Within PBEsol, SnSi3O8 (C2) is found to have a G_VRH of 23.11 GPa and a Young's modulus (Voigt–Reuss–Hill average) of 41.34 GPa. Zr4C3N (Pm-3m) was studied in MACE-MPA-0 (machine-learned potential), where its G_VRH equals 189.8 GPa, its Young's modulus (Voigt–Reuss–Hill average) equals 461.0 GPa, its ΔH_mix relative to ZrN (Fm-3m) and ZrC (Fm-3m) equals -34.45 meV atom⁻¹, its Poisson's ratio (Voigt–Reuss–Hill average) equals 0.215, its isotropic aggregate V_P equals 8.837 km s⁻¹ and its speed of sound (shear waves, polycrystal) equals 5.327 km s⁻¹. Ca3AsBr3 (Pm-3m) was studied in PET-OMat-S (machine-learned potential), where its G_VRH equals 23.45 GPa, its Young's modulus (Voigt–Reuss–Hill average) equals 57.37 GPa, its elastic constant C11 equals 80.08 GPa, its elastic constant C12 equals 11.79 GPa, its elastic constant C44 equals 18.16 GPa and its Poisson's ratio (Voigt–Reuss–Hill average) equals 0.223. Hf3Nb2C5 (hafnium niobium carbide) (R-3m) was studied in PET-OMAD-S (machine-learned potential), where its G_VRH equals 162.7 GPa, its Young's modulus (Voigt–Reuss–Hill average) equals 401.2 GPa, its elastic constant C11 equals 457.5 GPa, its elastic constant C12 equals 134.1 GPa, its elastic constant C13 equals 161.0 GPa and its elastic constant C33 equals 424.8 GPa. Al4SiO8 (C2/m) was studied in SevenNet-0 (machine-learned potential), where its G_VRH equals 97.77 GPa, its Young's modulus (Voigt–Reuss–Hill average) equals 247.7 GPa, its Poisson's ratio (Voigt–Reuss–Hill average) equals 0.267, its isotropic aggregate V_P equals 9.454 km s⁻¹, its speed of sound (shear waves, polycrystal) equals 5.332 km s⁻¹ and its Debye temperature Θ_D from the average sound velocity equals 825.0 K. Within MACE-MPA-0 (machine-learned potential), the Ca-Mn-Zn compound CaMnZn2 (P4/nmm) (remark: doubtful: it relaxed to a cell whose proportions differ from the given one's by over 8%) is found to have a G_VRH of 4.53 GPa, a Young's modulus (Voigt–Reuss–Hill average) of 13.08 GPa, an elastic constant C11 of 43.72 GPa, an elastic constant C12 of 40.61 GPa, an elastic constant C13 of 35.97 GPa and an elastic constant C33 of 37.91 GPa. Al2CoRu (P4/mmm) was studied in PBE, where its G_VRH equals 115.8 GPa, its Young's modulus (Voigt–Reuss–Hill average) equals 289.0 GPa, its ΔH_mix relative to AlRu (Pm-3m) and AlCo (Pm-3m) equals -9.057 meV atom⁻¹, its Poisson's ratio (Voigt–Reuss–Hill average) equals 0.248, its isotropic aggregate V_P equals 7.020 km s⁻¹ and its speed of sound (shear waves, polycrystal) equals 4.066 km s⁻¹. the Nb-Ru-Al compound NbRu3Al2 (Cmmm) was studied in PET-OMat-S (machine-learned potential), where its G_VRH equals 104.1 GPa and its Young's modulus (Voigt–Reuss–Hill average) equals 268.4 GPa. Within GFN1-xTB (tight binding), In6P4SbAs (C2) is found to have a G_VRH of 17.47 GPa, a Young's modulus (Voigt–Reuss–Hill average) of 47.66 GPa and a Γ-point frequency of the computational cell's topmost phonon branch of 338.5 cm^-1. Within PET-MAD-S 1.6 (machine-learned potential), Ga2AlPAs2 (Imm2) is found to have a G_VRH of 42.61 GPa, a Young's modulus (Voigt–Reuss–Hill average) of 105.9 GPa, a Poisson's ratio (Voigt–Reuss–Hill average) of 0.243, a Vickers hardness (empirical model) of 6.434 GPa, an isotropic aggregate V_P of 5.362 km s⁻¹ and a speed of sound (shear waves, polycrystal) of 3.124 km s⁻¹. Within GFN1-xTB (tight binding), InGa3P2As2 (Fmm2) is found to have a G_VRH of 31.58 GPa, a Young's modulus (Voigt–Reuss–Hill average) of 81.82 GPa, a ΔH_mix relative to In2PAs (P-4m2) and Ga2PAs (P-4m2) of -127.9 meV atom⁻¹, a Poisson's ratio (Voigt–Reuss–Hill average) of 0.295, a Vickers hardness (empirical model) of 4.769 GPa and an isotropic aggregate V_P of 4.802 km s⁻¹. Within MACE-MPA-0 (machine-learned potential), In3GaSb4 (indium gallium antimonide) (P-43m) is found to have a G_VRH of 19.07 GPa, a Young's modulus (Voigt–Reuss–Hill average) of 49.83 GPa, a Γ-point frequency of the computational cell's topmost phonon branch of 187.2 cm^-1, a ΔH_mix relative to InSb (F-43m) and GaSb (F-43m) of 2.896 meV atom⁻¹, a Poisson's ratio (Voigt–Reuss–Hill average) of 0.307 and a Vickers hardness (empirical model) of 2.879 GPa. HfZr3N4 (hafnium zirconium nitride) (Pm-3m) was studied in PET-OMat-S (machine-learned potential), where its G_VRH equals 131.0 GPa, its Young's modulus (Voigt–Reuss–Hill average) equals 333.2 GPa, its Γ-point frequency of the computational cell's topmost phonon branch equals 474.4 cm^-1, its ΔH_mix relative to HfN (Fm-3m) and ZrN (Fm-3m) equals 0.958 meV atom⁻¹, its Poisson's ratio (Voigt–Reuss–Hill average) equals 0.272 and its isotropic aggregate V_P equals 6.899 km s⁻¹. W2Co2BP (Pmn2_1) was studied in MACE-MPA-0 (machine-learned potential), where its G_VRH equals 139.4 GPa, its Young's modulus (Voigt–Reuss–Hill average) equals 366.8 GPa, its Poisson's ratio (Voigt–Reuss–Hill average) equals 0.315, its isotropic aggregate V_P equals 6.257 km s⁻¹, its speed of sound (shear waves, polycrystal) equals 3.250 km s⁻¹ and its Debye temperature Θ_D from the average sound velocity equals 486.1 K. Within MACE-MPA-0 (machine-learned potential), Al4PAs2Sb (R3m) is found to have a G_VRH of 32.68 GPa, a Young's modulus (Voigt–Reuss–Hill average) of 85.68 GPa, an elastic constant C11 of 125.5 GPa, an elastic constant C12 of 53.19 GPa, an elastic constant C13 of 46.72 GPa and an elastic constant C33 of 135.4 GPa. Within PET-MAD-S 1.6 (machine-learned potential), SnPbSe2 (tin lead selenide) (P4/mmm) is found to have a G_VRH of 23.78 GPa, a Young's modulus (Voigt–Reuss–Hill average) of 61.29 GPa, a ΔH_mix relative to PbSe (Fm-3m) and SnSe (Fm-3m) of 4.767 meV atom⁻¹, a Poisson's ratio (Voigt–Reuss–Hill average) of 0.289, an isotropic aggregate V_P of 3.373 km s⁻¹ and a speed of sound (shear waves, polycrystal) of 1.839 km s⁻¹. Within PET-OMat-S (machine-learned potential), the Fe-Co-Pt-Ni compound Fe4CoPt2Ni (Cm) is found to have a G_VRH of 62.63 GPa, a Young's modulus (Voigt–Reuss–Hill average) of 166.0 GPa and a Poisson's ratio (Voigt–Reuss–Hill average) of 0.325. TiZrGeSi3 (C222) was studied in PET-OMat-S (machine-learned potential), where its G_VRH equals 85.76 GPa, its Young's modulus (Voigt–Reuss–Hill average) equals 207.9 GPa and its Γ-point frequency of the computational cell's topmost phonon branch equals 380.4 cm^-1. B2 LiMg (Pm-3m) was studied in PET-OMat-S (machine-learned potential), where its G_VRH equals 15.68 GPa, its Young's modulus (Voigt–Reuss–Hill average) equals 38.78 GPa, its Poisson's ratio (Voigt–Reuss–Hill average) equals 0.237, its isotropic aggregate V_P equals 5.927 km s⁻¹, its speed of sound (shear waves, polycrystal) equals 3.481 km s⁻¹ and its Debye temperature Θ_D from the average sound velocity equals 422.9 K. SnSi3 (tin silicide) (C2/m) was studied in r2SCAN, where its G_VRH equals 53.40 GPa, its Young's modulus (Voigt–Reuss–Hill average) equals 130.7 GPa, its Poisson's ratio (Voigt–Reuss–Hill average) equals 0.223, its Vickers hardness (empirical model) equals 8.064 GPa, its isotropic aggregate V_P equals 6.435 km s⁻¹ and its speed of sound (shear waves, polycrystal) equals 3.841 km s⁻¹. Within PBE, K8Se3S (Pm-3m) is found to have a G_VRH of 8.69 GPa, a Young's modulus (Voigt–Reuss–Hill average) of 22.16 GPa, a Γ-point frequency of the computational cell's topmost phonon branch of 152.8 cm^-1, a ΔH_mix relative to K2Se (Fm-3m) and K2S (Fm-3m) of 2.278 meV atom⁻¹, a Poisson's ratio (Voigt–Reuss–Hill average) of 0.275 and an isotropic aggregate V_P of 3.625 km s⁻¹. the Mg-Ni-Zn-Sn compound Mg2NiZnSn2 (R3m) was studied in PET-OMat-S (machine-learned potential), where its G_VRH equals 28.23 GPa, its Young's modulus (Voigt–Reuss–Hill average) equals 72.85 GPa, its elastic constant C11 equals 97.21 GPa, its elastic constant C12 equals 40.03 GPa, its elastic constant C13 equals 37.65 GPa and its elastic constant C33 equals 96.69 GPa. SnSiGe2O8 (Immm) was studied in SevenNet-l3i5+D3(BJ) (machine-learned potential), where its G_VRH equals 111.7 GPa, its Young's modulus (Voigt–Reuss–Hill average) equals 284.5 GPa, its Γ-point frequency of the computational cell's topmost phonon branch equals 861.5 cm^-1 and its ΔH_mix relative to SnGeO4 (Cmmm) and SiGeO4 (Cmmm) equals 48.38 meV atom⁻¹. In2Ga3As5 (indium gallium arsenide) (C2) was studied in MACE-MPA-0 (machine-learned potential), where its G_VRH equals 25.21 GPa, its Young's modulus (Voigt–Reuss–Hill average) equals 65.77 GPa, its Poisson's ratio (Voigt–Reuss–Hill average) equals 0.304, its Vickers hardness (empirical model) equals 3.807 GPa, its isotropic aggregate V_P equals 4.160 km s⁻¹ and its speed of sound (shear waves, polycrystal) equals 2.206 km s⁻¹. Within PBEsol, Cu3Al2InO6 (C2/m) is found to have a G_VRH of 65.41 GPa, a Young's modulus (Voigt–Reuss–Hill average) of 173.2 GPa, a Γ-point frequency of the computational cell's topmost phonon branch of 725.1 cm^-1 and a ΔH_mix relative to CuInO2 (R-3m) and CuAlO2 (R-3m) of 38.04 meV atom⁻¹. Within GFN1-xTB (tight binding), InGa3Al2P6 (indium gallium aluminum phosphide) (P3m1) is found to have a G_VRH of 35.96 GPa, a Young's modulus (Voigt–Reuss–Hill average) of 92.28 GPa, an elastic constant C11 of 122.2 GPa, an elastic constant C12 of 48.95 GPa, an elastic constant C13 of 36.78 GPa and an elastic constant C33 of 149.9 GPa. Within SevenNet-l3i5 (machine-learned potential), PtPd3Ni2Si3 (Amm2) is found to have a G_VRH of 42.85 GPa and a Young's modulus (Voigt–Reuss–Hill average) of 119.5 GPa. In2TeSe (R3m) was studied in PET-OMat-S+D3(BJ) (machine-learned potential), where its G_VRH equals 12.84 GPa, its Young's modulus (Voigt–Reuss–Hill average) equals 33.15 GPa, its elastic constant C11 equals 55.46 GPa, its elastic constant C12 equals 19.85 GPa, its elastic constant C13 equals 14.37 GPa and its elastic constant C33 equals 36.19 GPa. Within MACE-MPA-0 (machine-learned potential), rhombohedral LiNbO3 (R3c) is found to have a G_VRH of 43.03 GPa, a Young's modulus (Voigt–Reuss–Hill average) of 112.0 GPa, an elastic constant C11 of 170.8 GPa, an elastic constant C12 of 58.46 GPa, an elastic constant C13 of 50.80 GPa and an elastic constant C33 of 186.7 GPa. In the lab, LiNbO3 (R3c) shows a shear modulus of 66.86 GPa (trigonal, single crystal, 298 K, Hill average of single-crystal constants, adiabatic, ultrasonic pulse), a Young's modulus of 170 GPa, a C11 of 203 GPa (single crystal), a C12 of 55 GPa (single crystal, 298 K), a C13 of 75 GPa (single crystal, constant field) and a C33 of 241.18 GPa (single crystal, constant electric field, ultrasonic). LaY5Nb2O14 (lanthanum yttrium niobium oxide) (C2/m) was studied in SevenNet-0 (machine-learned potential), where its G_VRH equals 69.44 GPa, its Young's modulus (Voigt–Reuss–Hill average) equals 176.9 GPa and its Γ-point frequency of the computational cell's topmost phonon branch equals 821.4 cm^-1. Ti3GeAs4O2 (P1) was studied in MACE-MPA-0 (machine-learned potential) (remark: doubtful), where its G_VRH equals 9.15 GPa, its Young's modulus (Voigt–Reuss–Hill average) equals 21.49 GPa, its Γ-point frequency of the computational cell's topmost phonon branch equals 644.4 cm^-1, its Poisson's ratio (Voigt–Reuss–Hill average) equals 0.174, its isotropic aggregate V_P equals 2.381 km s⁻¹ and its speed of sound (shear waves, polycrystal) equals 1.496 km s⁻¹. Na2TaNbO6 (sodium tantalum niobium oxide) (P4/m) was studied in PBE, where its G_VRH equals 111.2 GPa, its Young's modulus (Voigt–Reuss–Hill average) equals 264.4 GPa and its Γ-point frequency of the computational cell's topmost phonon branch equals 874.5 cm^-1.